Computed values

adsorbed SiCl on the Ru/Si-terminated (110) surface of CsCl-type RuSi (0.97 nm² cell) was studied in RPBE//rev-vdW-DF2 (remark: not checked against measurements; at best metastable in rev-vdW-DF2), where its adlayer energy of formation normalized per adsorbate, 8.2 adsorbates per nm², reference gases SiH₄, HCl and H₂ equals -0.63 eV.
gaseous GeMe3(tBu) (name: (tert-butyl)trimethylgermane) was studied in ωB97X-D3(BJ), where its shortest center-to-ligand Ge-C distance equals 1.956 Å, its maximum centre-to-ligand Ge–C distance equals 1.976 Å, its min ∠C-Ge-C equals 109 ° and its largest ∠C–Ge–C equals 110 °.